Computed values

CrAl₃ (#139); PBEsol+SOC; average DOS within approximately ±0.4 eV of the Fermi level 0.464 states/eV per atom; maximum site-projected spin moment 1.968 μ_B; largest magnitude of the atomic orbital moment μ_L 0.012 μ_B